We ran r2SCAN+DMFT at 600 K with a fixed double counting on Co2Ga5Li2Rh2 (space group #63) (double counting: fixed, bands: r2scan, kelvin: 600) and found that its magnetic ions' share of the states at the poorer edge of the gap by DMFT, taken as 0 if there is no gap or a wide band sets it is 0.00 %.
We ran r2SCAN+U on Ni2O6RuSc (space group #146) and found that its net moment is 0.10 μB per atom.
We ran r2SCAN on B28C3 (space group #1) and found that its volume is 7.2 Å³ per atom.
We ran r2SCAN on HfNNi2 (space group #13) and found that its energy of formation is -0.93 eV per atom.